Calculated properties

At the r²SCAN level, the (010) surface of Sc2InN3 (Immm) (6.9 Å film) shows an EA of 2.58 eV.

In the lab, AlAs (zincblende, F-43m) shows an electron affinity of 3.5 eV (298 K). At the LAK level, the (110) surface of zinc-blende AlAs (F-43m) (22.3 Å film) shows an EA of 4.08 eV.